[r2SCAN+rVV10] free-standing (001) slab of monoclinic (P21/c) ZrO₂ with 6 cation layers, 2×1 surface cell, unpassivated, 2 N substituting O plus 1 O vacancy per 54 Å² cell, dopants in the outermost cation layer (remark: this method missed its lab check; the doped film is only metastable with the dopants in the middle): dopant segregation energy with respect to the film centre (negative if favourable) = -0.575 eV per N
[r2SCAN on r2SCAN+rVV10 geometries] unsupported (010) nanosheet comprising 6 cationic layers of orthorhombic Pca21-Hf₀.₅Zr₀.₅O₂, polar axis c, Hf and Zr in alternate planes, 2×1 cell, bare, doped with 2 N for O and 1 O vacancy per 53 Å² cell, dopants in the outermost cation layer (remark: the same calculation in r2SCAN+rVV10 missed its lab check; the doped film is only metastable with the dopants in the middle; includes a rearrangement of a face with the dopants in the middle): dopant segregation energy with respect to the film centre (negative if favourable) = -0.101 eV per N
[PBEsol on r2SCAN+rVV10 geometries] free-standing (101) slab of tetragonal (P42/nmc) HfO₂ with 6 cation layers, indexed on a 3.6 × 3.6 × 5.2 Å cell, with 2 H2O taken up on each face, doped with 2 N for O and 1 O vacancy per 45 Å² cell, dopants in the outermost cation layer at the face with the lower vacuum level before doping (remark: the same calculation in r2SCAN+rVV10 missed its lab check; the doped film is only metastable): dopant segregation energy with respect to the film centre (negative if favourable) = -0.902 eV per N